ZnGeO3 [Pmma] | DFT-r2SCAN | mean Bader basin volume (Zn) 9.8 Å³ | mean Bader basin volume (Ge) 7.7 Å³ | mean Bader basin volume (O) 13.9 Å³
KPb2Cl5 [P21/c] | r2SCAN+rVV10 | energy of formation -1.69 eV/atom
C₈H₆O₃W [P2₁/c, no. 14] | r2SCAN+rVV10 | mean Bader charge (W) 1.61 e | mean Bader charge (H) 0.06 e | mean Bader charge (C) 0.21 e | mean Bader charge (O) -1.21 e
Zr2MoAl [P4/mmm] | DFT-r2SCAN | interband ε2 (0.5 eV) 47 | interband ε2 (0.75 eV) 35 | interband ε2 (1 eV) 28 | interband ε2 (1.25 eV) 22 | interband ε2 (1.5 eV) 24 | interband ε2 (2 eV) 23
Y₂ScPt₉ [P4/mmm, no. 123] | DFT-r2SCAN | interband ε2 (0.5 eV) 18 | interband ε2 (0.75 eV) 17 | interband ε2 (1 eV) 15 | interband ε2 (1.25 eV) 25 | interband ε2 (1.5 eV) 17 | interband ε2 (2 eV) 24
LaNi₄Sb₂ [P4₂/mnm, no. 136] | DFT-r2SCAN | shear modulus 46.2 GPa | Young's modulus 123 GPa | Poisson ratio 0.33 | density 8.54 g/cm³ | hydrostatic bulk modulus 118 GPa | universal anisotropy index 0.69
La5CoBi2 [Pbam] | r2SCAN+rVV10 | quadrupole coupling size (Bi) 95.0 MHz | highest NQR line (Bi) 15.3 MHz
Rb2ZnSnF6 [Fm-3m] | DFT-r2SCAN | electron density of states mass 1.8 m_e | effective density of conduction states at 300 K 6.2e+19 per cm³ | distance to the next conduction band 1.33 eV | hole mass 1.1 m_e | hole density of states mass 3.3 m_e | effective density of valence states at 300 K 1.5e+20 per cm³